V_O+NH near the interface of amorphous HfO2 on amorphous InGaZn4O7, distance from interface 1 into the amorphous HfO2: 0.2 Å by TASK (remark: one site in one model; shallow levels aren't counted; the passivant doesn't stay bonded at the defect; includes a wider rearrangement of the stack) -> q(EF = E_VBM), a-InGaZn4O7 3 e, stable charge state at the CBM of amorphous InGaZn4O7 0.00 e